| Crystal | Case | Method | Remark | Result |
|---|---|---|---|---|
| free-standing (110) slab of polar orthorhombic (Pca21) HfO2 with 8 cation layers | polar axis along c, 1 NH3 adsorbed on each surface per 36 Å² cell | r2SCAN+rVV10 | not checked against measurements | ratio of mid-film to bulk polar displacement along the bulk polar direction 92 %; in-plane polar displacement of cations relative to anions at the film centre (magnitude) 0.264 angstrom; magnitude of the cation off-centring relative to the anions, perpendicular to the surface, at the centre of the film 0.001 angstrom |
| free-standing (111) slab of polar orthorhombic (Pca21) Hf0.5Zr0.5O2 with 5 cation layers | P ∥ c, alt. Hf/Zr planes, O swapped for 2 F on both sides, 4× per side per 45 Å² | r2SCAN+rVV10 | not checked against measurements | ratio of mid-film to bulk polar displacement along the bulk polar direction 75 %; in-plane polar displacement of cations relative to anions at the film centre (magnitude) 0.221 angstrom; cation off-centering with respect to the anion sublattice in the middle of the film, toward the positive face 0.061 angstrom |
| free-standing (011) slab of polar orthorhombic (Pca21) ZrO2 with 8 cation layers | polar c axis, 3 NH substituting for O per face in a 38 Å² surface cell | r2SCAN+rVV10 | not checked against measurements; it may have no barrier to the lower form; only metastable | ratio of mid-film to bulk polar displacement along the bulk polar direction 36 %; in-plane polar displacement of cations relative to anions at the film centre (magnitude) 0.107 angstrom; cation off-centering with respect to the anion sublattice in the middle of the film, toward the positive face 0.041 angstrom |
| freestanding ZnO thin film with (10-10) orientation and 5 cation layers derived from the wurtzite structure (P63mc) | clean slab | r2SCAN+rVV10 | not checked against measurements | ratio of mid-film to bulk polar displacement along the bulk polar direction 101 %; in-plane polar displacement of cations relative to anions at the film centre (magnitude) 0.631 angstrom; magnitude of the cation off-centring relative to the anions, perpendicular to the surface, at the centre of the film 0.000 angstrom |
| freestanding GaN thin film with (10-10) orientation and 6 cation layers derived from the wurtzite structure (P63mc) | 2×1 supercell, 2 HF adsorbed on each surface per 33 Å² cell | r2SCAN+rVV10 | not checked against measurements | ratio of mid-film to bulk polar displacement along the bulk polar direction 100 %; in-plane polar displacement of cations relative to anions at the film centre (magnitude) 0.640 angstrom; magnitude of the cation off-centring relative to the anions, perpendicular to the surface, at the centre of the film 0.000 angstrom |
| freestanding AlN thin film with (11-20) orientation and 10 cation layers derived from the wurtzite structure (P63mc) | 1 HCl adsorbed on each surface per 27 Å² cell | r2SCAN+rVV10 | not checked against measurements | ratio of mid-film to bulk polar displacement along the bulk polar direction 100 %; in-plane polar displacement of cations relative to anions at the film centre (magnitude) 0.587 angstrom; magnitude of the cation off-centring relative to the anions, perpendicular to the surface, at the centre of the film 0.000 angstrom |